Simulation summary

tetragonal ScZrSi (P4/nmm), neutral Sc-on-Zr antisite defect, 24-atom simulation cell / vdW-DF2 / density of states within about 0.4 eV of the Fermi energy 0.807 states/eV per atom
cubic ordered KTa0.75Nb0.25O3 (Im-3m), neutral K-site vacancy, 40-atom simulation cell / DFT (r2SCAN) / mean radial shift ⟨Δr⟩ of the defect's first neighbours (negative if inward) 0.026 Å / maximum displacement of a host atom from its unrelaxed position 0.137 Å
tetragonal ordered Hg0.75Zn0.25Se (I-42m) / PET-MAD-S 1.6 (machine-learned potential) (remark: without LO-TO splitting) / ω_max(Γ) 198 1/cm
Mg4Sc3Ag (P4/mmm), (110) surface, 12.3 Å film / SevenNet-l3i5 (machine-learned potential) / E_surf 0.8 J/m2
tetragonal Ba2IrO4(100) slab (I4/mmm), film thickness 4.0 Å / DFT (LDA) / workfunction 2.5 eV
tetragonal ordered Mg0.5Zn0.5SiP2 (I-4) / PET-OMat-S (machine-learned potential) / Voigt–Reuss–Hill shear modulus 43.16 GPa / Young's modulus (Voigt–Reuss–Hill average) 109.0 GPa / single-crystal elastic constant C11 118.8 GPa / single-crystal elastic constant C12 53.38 GPa / single-crystal elastic constant C13 59.00 GPa / single-crystal elastic constant C33 109.5 GPa
hexagonal RuNi2Cu (P-6m2) / SevenNet-l3i5 (machine-learned potential) / bulk modulus K 227 GPa
ScAl2Si (I-4m2), Pb substituting for Si, 20% Pb / DFT (r2SCAN) / unit-cell edge length a 3.939 Å / c 8.838 Å / mean distance between the dopant and its 12 nearest neighbours 2.998 Å / relative change in volume per atom 4.667 %
tetragonal Ir2CoPt (P4mm) / OFR2 (remark: doubtful) / total magnetic moment per atom 0.4 μ_B/atom
α-La2W2O9, Bi on the W site (5-fold site), site fraction 1/4 / AM05 / total magnetic moment per cell 0.999 μB / largest on-site spin moment 0.430 μB
tetragonal CdHg2SeTe2 (I-4m2), neutral Te-site vacancy, 30-atom simulation cell / hybrid DFT (HSE06) / computed maximum bandgap in the neighbourhood of the Fermi energy 1.012 eV / computed E_gap (HOMO-LUMO) 1.012 eV
hexagonal Ti2CoAl3 (P63/mmc), Ru on the Co site, Ru doping level: 25% / DFT (LDA) / density of states within about 0.4 eV of the Fermi energy 1.051 states/eV per atom / spin polarisation of the electronic states near the Fermi level 0.93 % / total magnetic moment per cell 4.234 μB / largest on-site spin moment 0.396 μB
tetragonal ytterbium vanadate (YbVO4) (I41/amd) / DFT (r2SCAN) (remark: 4f moments left out) / total magnetic moment per atom 0.0 μ_B/atom
triclinic In6P3As2Sb (P1), Te on the As site, site fraction 1/6 / DFT (r2SCAN) / unit-cell edge length a 6.119 Å / length of lattice vector b 7.469 Å / c 8.689 Å / mean distance between the dopant and its 4 nearest neighbours 2.890 Å / relative change in volume per atom 2.284 %
monoclinic ordered Cd0.75Zn0.25Se0.75Te0.25 (Cm) / hybrid DFT (HSE06) / shortest interatomic contact 2.492 Å
tetragonal SrY2Sn9 (P4/mmm), Hf on the Y site, site fraction 1/4 / rev-vdW-DF2 / density of states within about 0.4 eV of the Fermi energy 0.524 states/eV per atom
orthorhombic TiMo6 (Fmmm) / DFT (LDA) / density of states within about 0.2 eV of the Fermi energy 0.709 states/eV per atom
rutile germanium(IV) oxide (P42/mnm), Sn on the Ge site, site fraction 1/16 / DFT (PBEsol) / substitution energy E_sub 0.6 eV
monoclinic GeSi5 (P21/m) / DFT (PBEsol) / E_form 0.0 eV per atom
tetragonal ScNbSi (P4/nmm), neutral Nb-on-Sc antisite defect, 24-site supercell, all Δμ = 0 relative to the elemental phases / BEEF-vdW (remark: doubtful: it includes the strain energy of another functional's geometry) / E_f 0.4 eV
monoclinic ordered Hg0.25Zn0.75S0.25Se0.75(010) slab (Cm), film thickness 10.0 Å / hybrid DFT (HSE06) / electron affinity χ 4.0 eV
tetragonal Mn2ZrGe2 (I4/mmm) / DFT (r2SCAN) / volume per atom 16 Å³/atom
Sr2TaNbO6 (P4/mmm), neutral Ta interstitial, 30-atom cell / DFT (LDA) / density of states within about 0.4 eV of the Fermi energy 0.276 states/eV per atom
CeZn2Al2 (I4/mmm) / DFT (r2SCAN) / volume per atom 19 Å³/atom